Calculated properties

Q: What does HSE (32% exact exchange) with Kumagai-Oba charge correction give for Al₁₀Ga₃₆In₂N₄₈:O at a strain of +1.5%?
A: The (+/−) depth is -0.386 eV and the optical ionisation energy is 0.889 eV.

Q: What does r²SCAN+rVV10 give for La₄C₂Cl₅ [Immm, #71]?
A: The density is 4.67 g/cm³, the energy above competing phases is -34 meV/atom, the cohesive energy is 5.57 eV/atom and the states at Fermi level is 0.19 per eV per atom.

Task: estimate the r²SCAN, against HSE06's band edges result for a P_{S} center in K₂Zn₃S₄ [Ibam, #72].
Answer: defect's donor level, below the conduction-band bottom 2.51 eV, dopant's acceptor level above the valence-band top 1.48 eV and defect's deepest level, from the nearer band edge 1.48 eV

Q: What does r2SCAN give for LaCu₂P₂ [P4/nmm, #129]?
A: The volume is 16.8 Å³ per atom.

Task: estimate the PBE result for the BaCaSi (001) surface [P4/nmm, #129].
Answer: ionization potential 1.98 eV

Q: What does r2SCAN give for In₂Hf₄N₃ [R3m, #160]?
A: The formation energy is -1.25 eV per atom.

Task: estimate the r2SCAN result for YRh₆P₄ [P6̄, #174].
Answer: density 8.76 g/cm³, cohesive energy 5.56 eV/atom and states at Fermi level 0.389 per eV per atom

Task: estimate the r²SCAN+rVV10 result for KAuS [Cmcm, #63].
Answer: density 5.65 g/cm³, energy above competing phases -22 meV/atom and cohesive energy 3.45 eV/atom